compound; space group; case; method; remark; result
NaRuF6; R-3; -; GGA-PBEsol; "doubtful: it relaxed to a cell whose proportions differ from the given one's by over 8%; without LO-TO splitting"; top optical phonon 652 cm-1
VRh2Pt; Ama2; -; HSE; -; energy of formation -0.52 eV/atom
RbFeO3; R-3m; -; GGA-PBEsol; -; elastic Debye temperature 388.7 K
Sr4Pt; P2/m; -; GGA-PBEsol; -; density of states within about 0.4 eV of the Fermi level 0.770 states/eV per atom
Ir2RhAl3; Cmmm; -; BLYP; -; volume 14.2 Å³/atom
Pt5PdGe2Si; Amm2; -; GGA-PBEsol; -; phonon-limited resistivity at 300 K 26.4 μΩ cm
NiPt3; Pm-3m; on the lattice of TaPt3; r²SCAN; -; net moment 0.50 μB/atom
MgNi2In; P4/mmm; -; r²SCAN; -; volume 14.4 Å³/atom